Simulation summary

HISS+SOC predicts that Cd₄AtCl₇ (P1, No. 1) (remark: doubtful: it includes the strain energy of another functional's geometry) has an energy of mixing from CdAt2 and CdCl2 in the I-42d structure of 4.342 meV/atom.
WC predicts that Cd₄At₇Cl (P1, No. 1) (remark: doubtful: it includes the strain energy of another functional's geometry) has an energy of mixing from CdAt2 and CdCl2 in the I-42d structure of 3.383 meV/atom.